Simulation summary

In7P4As3 (R3m) by MS2 → computed smallest direct gap 0.436 eV
monoclinic HgGa2S2Se2 (C2) by evGW0@r2SCAN → computed smallest direct gap 2.454 eV
orthorhombic Ge3SnO8 (Pmmm) by DD-RSH-CAM → computed smallest direct gap 4.708 eV
tetragonal MgBeSn2As4 (magnesium beryllium tin arsenide) (I-4) by HSE12s → computed smallest direct gap 1.300 eV, hole mass (harmonic mean over directions) 0.197 m_e